First-principles data

C6H14O5 (space group C2, monoclinic), at 6 GPa | r2SCAN+rVV10 | hole effective mass (harmonic mean over directions): 1.790 m0
LaCoGa6 (space group P4/mmm) | PBEsol+DMFT | largest long-lived d-shell local moment in the paramagnetic state: 0.154 μB | largest instantaneous d-shell moment m_inst: 1.356 μB | quasiparticle mass renormalization: 1.158
PbZn4Te5 (space group I4/mmm, tetragonal) | SCAN | E_form: -0.12 eV atom⁻¹
Cu6Ge (space group R-3m, rhombohedral) | AM05 | theoretical energy gap: 0.00 eV
Cu3In2Sn (space group Amm2, orthorhombic) | r²SCAN | DOS within ~0.2 eV of E_F: 0.349 states/eV per atom
Ba2HfSe4 (space group P2_1/m, monoclinic), +3.38% shear strain between [100] and [010] | r²SCAN | E_strain: 0.354 meV/atom | shearing stress: 0.103 GPa
MnFeAl (space group I4mm) | GGA-PBEsol | DOS within ~0.2 eV of E_F: 1.006 states/eV per atom | mean magnitude of the group velocity on the Fermi surface: 1.497 10⁵ m/s | spin polarisation near the Fermi level: 28.95 % | highest spin magnetic moment among all atomic sites: 0.283 μB
Ti8AgPdZn2 (space group I4/mmm, tetragonal), +0.5% uniaxial strain along [001] | r²SCAN | cell volume per atom: 16.3 Å³/atom
W3S2 (space group I4/mmm), on the lattice of Nb3S2 | rVV10 | DOS within ~0.2 eV of E_F: 1.004 states/eV per atom
BaMgO2 (space group P4/mmm) | GGA-PBEsol (remark: doubtful: the gap is so narrow that the bands may be crossed or inverted) | theoretical energy gap: 0.10 eV
ZrTi2V (space group P4/mmm, tetragonal) | r²SCAN | DOS within ~0.2 eV of E_F: 1.484 states/eV per atom | mean magnitude of the group velocity on the Fermi surface: 2.721 10⁵ m/s
MnGa2PO8 (space group Cmmm, orthorhombic) | HSE06 | net spin moment: 0.17 μB/atom